low-density a-InGaZnO₄ (ρ = 5.24 g/cm³), O atom (neighbours Zn at 1.95 Å (which has 4 O), In at 2.05 Å (5 O), In at 2.07 Å (5 O)), pristine structure from quench run 1 by r2SCAN ΔSCF (remark: not checked against measurements; a learned potential made the glass) → O 1s core-level binding energy shift relative to the O average in the defect-free film -0.54 eV
(101)-oriented α-cristobalite SiO₂ with a single-silanol surface concentration of 4.9 × 10¹⁴ cm⁻², surface O atom (bonded to H and Si, and to Ta of the adsorbate; donating an H bond to O; level with the adsorbate-free surface's top heavy atom) beside intact adsorbed TaF5, areal coverage of 0.61 per square nanometer by PBEsol ΔSCF on r2SCAN+rVV10 geometries (remark: its lab check passed, but had no case like this) → O 1s binding energy (referenced to the vacuum level of the adsorbate-free surface, calibrated to one measured line) 539.65 eV, O 1s binding energy shift relative to the substrate peak 1.71 eV
amorphous phase of In-Ga-Zn-O with 1:3:6 cation stoichiometry, O atom (bonded to 1 In, 1 Ga and 2 Zn; 3.00 Å from the defect) at an O vacancy (charge 0; the missing O was bonded to 1 In, 2 Ga and 1 Zn; nearest metals Ga at 1.6 Å, Ga at 1.7 Å, Zn at 1.8 Å, In at 2.8 Å and Ga at 3.2 Å) by r²SCAN (remark: not checked against measurements; a learned potential made the glass; with the core hole its sign may differ) → initial-state oxygen 1s core-electron binding energy minus its mean value in the film without defects 0.70 eV, defect-induced initial-state shift in the O 1s binding energy of the same atom -0.06 eV
hydroxylated monoclinic ZrO2(-111), with 4.5 bridging OH per nm², Zr atom (in C4H13N2OZr; bonded to 2 N and O, and to 2 O of the surface) of the adsorbed product of the step O-Zr(NMe2)3* + H2O → O-Zr(NMe2)2(OH)* + HNMe2 (earlier: Zr(NMe2)4 binds at O-H and loses NMe2 as HNMe2), coverage 0.75 per nm² by HSE06 ΔSCF on r2SCAN+rVV10 geometries (remark: its lab check passed, but had no case like this; the product may have lower forms; less sure for a transition metal in a compound) → Zr 3d5/2 binding energy shift relative to the substrate peak -0.56 eV
single gas-phase pair of neutral Ga and Sn atoms, lowest-lying state found, unrestricted orbitals by scalar-relativistic r2SCAN → twice the total spin projection (2S_z) at 0.3 Å 1, twice the total spin projection (2S_z) at 0.4 Å 1, twice the total spin projection (2S_z) at 0.45 Å 1, twice the total spin projection (2S_z) at 0.5 Å 1, twice the total spin projection (2S_z) at 0.6 Å 1, twice the total spin projection (2S_z) at 0.7 Å 1
aqueous [Zn(C3H2O4)2(H2O)]²⁻, trigonal bipyramidal, singlet, ligand bound by 4 carboxyl O; ligand, in any protonation state: malonate by B3LYP-D4/C-PCM with no outer waters → largest harmonic vibrational wave number ν̃ 3830 cm^-1
Si, Ge–Si complex (Ge_Si–Siᵢ), charge -1, spin 1/2, about Cs symmetry, nucleus: Si with 4 Si at 2.35 to 2.37 Å, 5.24 Å from the atom with the most spin, mean of 2 alike by PBEsol on HSE06 geometries (remark: probably depends on the cell's size; sensitive to the k-mesh) → local spin population from Voronoi analysis 0.016 electrons
vacant O site near the boundary between non-crystalline Al₂O₃ and non-crystalline InGaZnO₄, d = 0.2 Å from interface 1 into a-InGaZnO₄, first shell 1 Al / 1 Ga / 1 Zn by r²SCAN (remark: one site in one model; one charge is only metastable; the glass itself may hold the carrier; a lower structure may be missing; the same calculation in HSE06 missed its lab check) → +2/+1 trap level above the valence band edge of amorphous InGaZnO₄ 2.27 eV, +2/0 trap level above the valence band edge of amorphous InGaZnO₄ 1.75 eV
decomposition step of surface-bound cyclic C(CH₂CH₃)CH(O)CHCHCHCH to cyclic C(CH₂CH₂)CH(O)CHCHCHCH plus adsorbed H on Ru(10-15) by r2SCAN+rVV10//rev-vdW-DF2 (remark: the same calculation in rev-vdW-DF2 missed its lab check) → transition-state energy relative to the adsorbed reactant 0.45 eV
polar orthorhombic (Pca2_1) Hf₀.₅Zr₀.₅O₂, Al on 6.25% of cation sites, Ga on 6.25% of cation sites, compensating O vacancies on 3.12% of O sites, unstressed, one Hf₁₄Zr₁₄Al₂Ga₂O₆₂ SQS, uniform polarization inversion, SA-type oxygen displacement across the cation planes, Pbcm structure on the path by r²SCAN (remark: not checked against measurements; the polar phase is strongly distorted; includes an atom's hop to another site) → polarization reversal barrier 150.9 meV per formula unit, end-point energy difference of the switching path (final minus initial) at fixed dopant arrangement 18.4 meV per formula unit, spontaneous polarisation along c, taken as half the switched charge 78.8 μC/cm²
glassy Ga₂O₃, Ga atom (bonded to 5 O; 3.95 Å from the defect) at an O vacancy holding one H (charge +1; as H on metal; the missing O was bonded to 3 Ga; nearest metals Ga at 1.8 Å, Ga at 1.9 Å, Ga at 2.4 Å, Ga at 3.3 Å and Ga at 3.6 Å) by LAK on r2SCAN geometries (remark: such values missed their lab check; a learned potential made the glass; the sign means little, as η is near 1) → C_Q (e²qQ/h) of ⁷¹Ga -10.7 MHz
EtOH adsorbed on Mo(110), with half a layer of O in threefold hollows (2×1), 0.89 intact molecules per nm² by r2SCAN+rVV10 (remark: not checked against measurements) → adsorbate binding energy Eb (more negative = stronger binding) -1.12 eV